Compound	Space group	Case	Theory	Remark	Result
NbMoSeTe3	P-6m2	ε_[1-100] = -0.75%, uniaxial	vdW-DF-cx	-	average DOS within approximately ±0.4 eV of the Fermi level 0.547 states/eV per atom
C24H56BiI9N4	P-1	-	DFT (LDA)	doubtful: it includes the strain energy of another functional's geometry	E_f -0.35 eV atom⁻¹
RbFeO6I	P312	at p = 5 GPa	revPBE0	-	highest spin magnetic moment among all atomic sites 1.914 Bohr magnetons
Ti5Nb4Al	P4/mmm	-	DFT-PBEsol	-	volume per atom 16.7 Å^3/atom
InGa7Se5S3	P3m1	(0001)-plane biaxial strain: -1.5%	rev-vdW-DF2	-	theoretical lowest direct bandgap 1.071 eV
PuCoC2	Amm2	(001)-plane biaxial strain: +2.25%	PBEsol+SOC	-	magnetic moment per atom 1.07 μB per atom
Nb8Al	I4/mmm	-	DFT (r2SCAN)	-	volume per atom 17.8 Å^3/atom
TlGaSSe	P63mc	ε_[11-20] = +1.2%, uniaxial	GAM	-	theoretical band-gap energy 0.37 eV
Al3B4N7	R3m	-	DFT-PBEsol	-	effective mass of electrons 0.42 m_e
KPF6	R-3	sheared by +3.6% between the [0001] and [11-20] axes	DFT-PBEsol	-	hole eff. mass (directional harmonic avg.) 4.803 m_e; E(ε) − E(0) 0.398 meV atom⁻¹; τ 0.257 GPa
Fe2NiB	I-4	-0.5% uniaxial strain along [001]	PET-OMat-S (machine-learned potential)	-	E(ε) − E(0) 0.212 meV atom⁻¹; uniaxial normal stress (compression negative) -1.437 GPa
Pd5PbP	P4/mmm	-	PET-MAD-S 1.6 (machine-learned potential)	-	volume per atom 16.1 Å^3/atom
ZrRhGa	P63/mmc	-	r²SCAN+SOC	-	E_f -0.83 eV atom⁻¹
In2GaP2As	I4mm	-	DFT (r2SCAN)	-	unit-cell edge length a 3.865 angstrom; length of lattice vector c 16.34 angstrom; calculated density 5.937 g/cm³; mean nearest-neighbour distance 2.641 angstrom
Pt2Al	I4/mmm	-	OFR2	-	volume per atom 14.4 Å^3/atom
Hf4Ir	Ibam	-	DFT-PBEsol	-	E_f -0.27 eV atom⁻¹